Task: estimate the RPBE//r2SCAN+rVV10 result for the reaction Zr(C2H5)2* + 2 F* → Zr vacancy + ZrF2(C2H5)2(g) at a top Zr atom (originally bonded to 6 F; already out on the surface, 6.4 Å from its lattice site) on F-covered monoclinic ZrO2(-111), 18.0 F atoms/nm² (on a reconstructed surface, cell area 1.33 nm²) (remark: not checked against measurements; the surface has many rebuilt forms, and lower ones may exist; the surface is metastable, as it has a lower form).
Answer: desorption energy of the volatile etch product -0.14 eV

Task: estimate the HSE06-D3(BJ)//r2SCAN+rVV10 result for the reaction La(Me2amd)3* → La vacancy + La(Me2amd)3(g) (Me2amd = N,N'-dimethylacetamidinate) at a top La atom (originally bonded to 8 Cl) on (10-10) LaCl3 surface (1.96 nm² supercell) (remark: not checked against measurements; a state may be metastable).
Answer: desorption energy of the volatile etch product 4.26 eV

Task: estimate the ωB97M-V//r2SCAN+rVV10 result for the reaction Al(TMEDA)* + 3 F* → Al vacancy + AlF3(TMEDA)(g) (TMEDA = tetramethylethylenediamine) at a top Al atom (originally bonded to 5 F) on α-AlF3(11-20) (1.39 nm² cell) (remark: not checked against measurements).
Answer: desorption energy of the volatile etch product 4.96 eV

Task: estimate the r2SCAN+rVV10 result for the reaction Hf(HCOO)4* → Hf(HCOO)4(g) at the added Hf atom (originally bonded to 6 F) on HfF4(100) with one added HfF4 unit (1.52 nm² cell) (remark: not checked against measurements).
Answer: desorption energy of the volatile etch product 3.76 eV